- Zn3SSe2 (space group P3m1), (11-20) surface, 8.0 Å film: PBE+D4 ionization potential (IP) 5.83 eV
- rhombohedral Al₅N₂P₂As (112̄0) surface (space group R3m), film thickness 7.1 Å: RPBE ionization potential (IP) 5.02 eV
- trigonal AlBN₂ (112̄0) surface (space group P3m1), film thickness 8.6 Å: DFT (LDA) ionization potential (IP) 5.41 eV
- rhombohedral GaBSb₂ (112̄0) surface (space group R3m), film thickness 4.0 Å: DFT-PBEsol ionization potential (IP) 5.06 eV